{"formula": "trigonal Cd2MgTe3", "sg": "P3m1", "case": "Cl replacing Te (next to 4 Cd), 1-in-12 replacement", "xc": "PBEsol", "computed electronic gap between occupied and empty levels [eV]": 0.000}
{"formula": "hexagonal Be3SrO4", "sg": "P-62c", "case": "neutral O vacancy (3-fold site), supercell of 48 atoms", "xc": "LAK", "computed electronic gap between occupied and empty levels [eV]": 2.356}
{"formula": "In2SbAs", "sg": "P-4m2", "case": "Ge substituting for As, under +2% of biaxial strain in the (001) plane, 25% Ge", "xc": "PBE", "computed electronic gap between occupied and empty levels [eV]": 0.000}
{"formula": "SiGe", "sg": "R-3m", "case": "C substituting for Ge, 1 in 14", "xc": "GFN1-xTB (tight binding)", "computed electronic gap between occupied and empty levels [eV]": 0.000}